DFT results

1. Cd2SnPbAs2Sb2 [C2]: revTPSS (remark: doubtful: it includes the strain energy of another functional's geometry) ΔE_mix vs. I212121 CdSnAsSb and I212121 CdPbAsSb -0.154 meV/atom